DFT results

* TiN in Fm-3m, free-standing 0.21 nm thick (100) film, 1 atomic layer, 300 K, current along [001]: RPBE on rescaled r2SCAN geometries (remark: not checked against measurements) ballistic conductance per unit width at E − EF = -0.2 eV 2.44 G₀/nm, ballistic conductance per unit width at E − EF = -0.1 eV 2.66 G₀/nm, ballistic conductance per unit width at E − EF = +0.1 eV 2.70 G₀/nm, ballistic conductance per unit width at E − EF = +0.2 eV 2.66 G₀/nm
* RuAl in Pm-3m, free-standing 1.05 nm thick (110) film, 5 atomic layers, with 7.9 O atoms/nm² adsorbed in an ordered layer on the top face, 300 K, current along [1-10]: DFT (r2SCAN) (remark: not checked against measurements; magnetic here, unlike the bulk, perhaps spuriously; functionals differ widely on its moments) ballistic conductance per unit width at E − EF = -0.2 eV 10.9 G₀/nm, ballistic conductance per unit width at E − EF = -0.1 eV 10.6 G₀/nm, ballistic conductance per unit width at E − EF = +0.1 eV 8.80 G₀/nm, ballistic conductance per unit width at E − EF = +0.2 eV 8.11 G₀/nm
* cobalt disilicide in Fm-3m, No. 225, freestanding 0.75 nm thick membrane with (110) surface orientation, made, 4 atomic layers thick, top surface covered by an ordered oxygen overlayer at 5 atoms nm⁻², T = 300 K, current ∥ [001]: PBEsol on rescaled r2SCAN geometries (remark: not checked against measurements) ballistic electrical conductance per unit transverse length 5.15 G₀/nm, ballistic electrical conductance divided by cross-section area 0.531 ×10¹⁵ S/m², ballistic conductance per unit area relative to bulk 0.659, relative conductivity σ/σ_bulk (constant-τ approximation, same τ for both) 0.318, ballistic conductance relative to the clean film along the same crystal direction 0.791
* Cu in Fm-3m, free-standing 0.62 nm thick (111) film, 3 atomic layers, with 9 F atoms/nm² adsorbed in an ordered layer on the top face, 300 K, current along [1-21]: PBEsol on rescaled r2SCAN geometries (remark: not checked against measurements) ballistic conductance per unit width at E − EF = -0.2 eV 7.62 G₀/nm, ballistic conductance per unit width at E − EF = -0.1 eV 7.71 G₀/nm, ballistic conductance per unit width at E − EF = +0.1 eV 7.63 G₀/nm, ballistic conductance per unit width at E − EF = +0.2 eV 7.43 G₀/nm
* ruthenium in P6_3/mmc, No. 194, freestanding 1.17 nm thick membrane with (10-10) surface orientation, made, 10 atomic planes, Ru termination top and bottom with bulk-truncated d12 = 0.78 Å, ordered N adsorption on the top side, coverage 8.7 atoms/nm², 300 K, I ∥ [0001]: RPBE on rescaled r2SCAN geometries (remark: not checked against measurements; functionals differ widely on its moments) ballistic electrical conductance per unit transverse length 13.3 G₀/nm, ballistic electrical conductance divided by cross-section area 0.872 ×10¹⁵ S/m², ballistic conductance per unit area relative to bulk 0.529, relative conductivity σ/σ_bulk (constant-τ approximation, same τ for both) 0.258, percentage of ballistic conductance carried by majority-spin electrons 53 %, ballistic conductance relative to the clean film along the same crystal direction 0.798
* RhAl in Pm-3m, free-standing 1.04 nm thick (100) film, 7 atomic layers, both faces Al-terminated, 300 K, current along [010]: PBEsol on rescaled r2SCAN geometries (remark: not checked against measurements; the relaxation wasn't fully converged; functionals differ widely on its moments) ballistic electrical conductance per unit transverse length 11.2 G₀/nm, ballistic electrical conductance divided by cross-section area 0.836 ×10¹⁵ S/m², ballistic conductance per unit area relative to bulk 1.73, relative conductivity σ/σ_bulk (constant-τ approximation, same τ for both) 1.03, percentage of ballistic conductance carried by majority-spin electrons 56 %
* aluminum in Fm-3m, No. 225, freestanding 0.23 nm thick membrane with (111) surface orientation, made, thickness 1 ML, temperature 300 K, current direction [1-21]: DFT (r2SCAN) (remark: not checked against measurements) ballistic conductance per unit width at E − EF = -0.2 eV 6.32 G₀/nm, ballistic conductance per unit width at E − EF = -0.1 eV 6.56 G₀/nm, ballistic conductance per unit width at E − EF = +0.1 eV 6.61 G₀/nm, ballistic conductance per unit width at E − EF = +0.2 eV 6.50 G₀/nm
* TiAl in P4/mmm, free-standing 1.02 nm thick (001) film, indices of the four-atom cell, 5 atomic layers, both faces Al-terminated, 300 K, current along [1-10]: DFT (r2SCAN) (remark: not checked against measurements) ballistic electrical conductance per unit transverse length 8.36 G₀/nm, ballistic electrical conductance divided by cross-section area 0.637 ×10¹⁵ S/m², ballistic conductance per unit area relative to bulk 0.758, relative conductivity σ/σ_bulk (constant-τ approximation, same τ for both) 0.656